Calculations on a Si dangling bond (backed by three N) with P in place of the Si near the interface of Si3N4 on the polar faces of Al0.25Ga0.75N (5.1 Å into the amorphous Si3N4 from interface 2, the N face, (000-1), of Al0.25Ga0.75N against Si3N4) with HISS (remark: one site in one model; shallow levels aren't counted; the defect moves or rebonds away from this site) yield a thermodynamically stable charge state for EF at the Al0.25Ga0.75N valence band maximum of 2 e and a stable charge state for the Fermi level at the Al0.25Ga0.75N conduction band minimum of -2 e.